First-principles data

r²SCAN predicts that KPO3 (Pnma, No. 62) has a VB1–VB2 splitting of 0.00 eV.
r2SCAN+rVV10 predicts that UPb2Na2Se6 (C2/m, No. 12) has a VB1–VB2 splitting of 0.36 eV.